We ran r2SCAN+rVV10 on GeTeSe in No. 1 and found that its electron effective mass along a direction 2° from [100] is 0.23 m₀, its conduction-band effective mass at 10° from [01−1] is 0.62 m₀ and its conduction-band effective mass at 14° from [1−1−1] is 1.3 m₀.
When C10H14N2O6S2 in P21/c is calculated with r2SCAN+rVV10, the electron effective mass along the b axis is 1.6 m₀ and the electron effective mass along c is 8.4 m₀.
When (NH4)2SnP4O13 in No. 2 is calculated with r2SCAN+rVV10, the electron effective mass along a direction 15° from [100] is 0.63 m₀, the conduction-band effective mass at 15° from [1−10] is 0.81 m₀ and the effective electron mass at 12° to the ab-plane normal is 1.2 m₀.
When Ag2CdO4 in No. 141 is calculated with DFT-r2SCAN, the mn* parallel to the (001) plane is 1.0 m₀ and the electron effective mass along c is 5.8 m₀.